Computed values

Crystal  Functional  Remark  Energy change of the surface reaction, each species adsorbed on its own [eV]
loss of one H atom from adsorbed NH₃ to the Ru(101̄5) surface, leaving NH₂* and H*  optB88-vdW//rev-vdW-DF2  not checked against measurements  -0.56